Zr₂CoP(100) surface (space group P2₁/m), without spin polarization / PBEsol / surface energy 1.88 J/m²
RbAu₃Se₂(0001) surface (space group P3̄m1) / r²SCAN+rVV10 / surface energy 0.27 J/m²
Pd₇InGe₂(316) surface (space group I4/mmm) / r2SCAN / surface energy 1.42 J/m²
Cu₃O₂(BO₃) (space group P2₁/c), (110) surface plane / r2SCAN / surface energy 0.69 J/m²
WC-type VN(213̄0) surface (space group P6̄m2) / r2SCAN / surface energy 3.61 J/m²
La₄Sb₃O₄(103) surface (space group I4/mmm), alternative termination / r²SCAN+rVV10 / surface energy 0.75 J/m²
Hf₃ZnN(011) surface (space group Cmcm) / r2SCAN / surface energy 2.11 J/m²
MoRh₂(100) surface (space group Cmcm) / r2SCAN / surface energy 2.77 J/m²